r2SCAN+rVV10 shifted to the HSE06 gap gives K2Ce2VS6 (space group C2/m) a photon energy at which the direct absorption coefficient reaches 10 μm⁻¹ of 0.73 eV. DFT-r2SCAN gives CuMnGaSe3 (space group Cm) a per-axis rms displacement of Cu atoms from equilibrium at 298 K of 0.139 Å, a per-axis rms displacement of Mn atoms from equilibrium at 298 K of 0.123 Å, a per-axis rms displacement of Ga atoms from equilibrium at 298 K of 0.108 Å and a per-axis rms displacement of Se atoms from equilibrium at 298 K of 0.107 Å. r2SCAN+rVV10 predicts that the 193Ir Mössbauer spectrum of Pt3IrS8 (space group R-3m) has an iridium quadrupole splitting Δ of 2.68 mm/s, a V_zz at the Ir nucleus of 17.4 ×10²¹ V/m² and an asymmetry parameter of the electric field gradient at Ir of 0.00. DFT-r2SCAN gives LaPtTl (space group P-62m) an asymmetry parameter of the electric field gradient at La of 0.40.